We ran HSE06 on the point defect Vac_{Se}^{0} (next to 1 Be and 3 Zn) in Be2CdZn2Se5 in R3m (periodic cell with 40 atoms) and found that its theoretical largest energy gap near the Fermi level is 1.840 eV and its theoretical energy gap between occupied and unoccupied states is 1.840 eV.

When the point defect Vac_{Rb}^{0} in RbGaP in C2/m (periodic cell with 36 atoms) is calculated with HSE06, the theoretical largest energy gap near the Fermi level is 0.844 eV and the theoretical energy gap between occupied and unoccupied states is 0.000 eV.